Within GGA-PBE, neutral V_O (next to 1 Ge and 2 Si) in GeSiO4 (P21212) (24-atom cell, chemical potentials of the pure elements) is found to have a formation energy of 5.25 eV. Within PET-OMAD-S (machine-learned potential), neutral V_Hf in cubic Laves phase HfZn2 (Zn-rich limit, 24-atom supercell) is found to have a formation energy of 1.32 eV. Within MACE-MPA-0 (machine-learned potential), a neutral Ge vacancy in Ti5Ge3 (P63/mcm) (32-atom cell, Ge-rich) is found to have a formation energy of 3.73 eV. Within DFT-LDA, a neutral Al vacancy in ScAlN2 (P4/mmm) (32-atom cell, from the pure elements) (remark: doubtful: it includes the strain energy of another functional's geometry) is found to have a formation energy of 6.59 eV. A neutral P vacancy (site 2 of 6) in In4Ga3P6As (Cm) (28-atom cell, from the pure elements) was studied in GGA-PBEsol, where its formation energy equals 2.77 eV. Within rSCAN, neutral Mo_W (next to 6 Te) in WMoS2Te2 (P3m1) (36-atom cell, chemical potentials of the pure elements) (remark: doubtful: it includes the strain energy of another functional's geometry) is found to have a formation energy of -0.68 eV. Neutral V_Se in TiSeS (P-3m1) (24-atom cell, chemical potentials of the pure elements) was studied in PBE+D3(BJ), where its formation energy equals 2.90 eV. Neutral V_As (site 6 of 6) in In7AlAs6Sb2 (Pm) (32-atom cell, chemical potentials of the pure elements) was studied in GGA-PBEsol, where its formation energy equals 2.20 eV. Neutral V_In (next to 4 As) in In4PAs3 (Amm2) (32-atom cell, chemical potentials of the pure elements) was studied in GGA-PBE (remark: doubtful: it includes the strain energy of another functional's geometry), where its formation energy equals 2.71 eV. Neutral V_O (site 1 of 4) in silica (SiO2) (P21) (O-rich limit, 36-atom supercell) was studied in GGA-PBEsol (remark: doubtful), where its formation energy equals 5.11 eV. Neutral V_Mn (next to 4 Fe and 8 Mn) in Mn5Fe3 (I4/mmm) (Mn-rich limit, 32-atom supercell) was studied in GGA-PBEsol (remark: doubtful), where its formation energy equals 2.59 eV. Neutral V_Se in WSSe (P-6m2) (24-atom cell, chemical potentials of the pure elements) was studied in PET-MAD-S 1.6+D3(BJ) (machine-learned potential), where its formation energy equals 3.17 eV. Neutral Si_Ge in GeSiN2O (Cm) (30-atom cell, chemical potentials of the pure elements) was studied in revPBE+D3(BJ) (remark: doubtful: it includes the strain energy of another functional's geometry), where its formation energy equals -2.65 eV. Neutral V_Sn (site 3 of 4) in Sn4Si3GeO16 (Imm2) (24-atom cell, chemical potentials of the pure elements) was studied in DFT-LDA (remark: doubtful: it includes the strain energy of another functional's geometry), where its formation energy equals 11.86 eV. Within GGA-PBEsol, a neutral Mo vacancy in MoN (P3m1) (36-atom cell, Mo-rich) is found to have a formation energy of -0.59 eV. Within PET-OMat-S+D3(BJ) (machine-learned potential), neutral Se_Te in CdZnSeTe (R3m) (28-atom cell, chemical potentials of the pure elements) is found to have a formation energy of -0.38 eV. Within GGA-PBE, neutral V_Ta in ferroelectric lithium tantalate (R3c) (40-atom cell, chemical potentials of the pure elements) is found to have a formation energy of 17.78 eV. Neutral V_Ga in gallium arsenide (GaAs) (P3m1) (Ga-rich limit, 36-atom supercell) was studied in WC (remark: doubtful: it includes the strain energy of another functional's geometry), where its formation energy equals 2.83 eV. Neutral H_i in GaAl3O6 (Pm) (30-atom cell, chemical potentials of the pure elements) was studied in GGA-PBEsol, where its formation energy equals 2.71 eV. Neutral V_Hg in Cd3HgSe4 (R3m) (32-atom cell, chemical potentials of the pure elements) was studied in GGA-PBEsol, where its formation energy equals 2.26 eV. Within GGA-PBE, neutral V_Ti (3-fold site) in Ti8C5 (R-3m) (Ti-rich limit, 26-atom supercell) (remark: doubtful: it includes the strain energy of another functional's geometry) is found to have a formation energy of 4.62 eV. Within r2SCAN meta-GGA, neutral V_Se (site 3 of 3) in a sheet of Ge2SSe3 (36-atom cell, chemical potentials of the pure elements) (remark: doubtful: it includes the strain energy of another functional's geometry) is found to have a formation energy of 0.22 eV. Neutral C_i in lutetium nickel borocarbide (LuNi2B2C) (I4/mmm) (30-atom cell, chemical potentials of the pure elements) was studied in PET-MAD-S 1.6 (machine-learned potential), where its formation energy equals 2.11 eV. Within SevenNet-l3i5 (machine-learned potential), a neutral Sr-on-Te antisite (9-fold site) in SrHfSb2Te2 (Pmm2) (under -0.75% of biaxial strain in the (100) plane (on the ordered crystal's own axes), 24-atom cell, from the pure elements) is found to have a formation energy of 0.74 eV.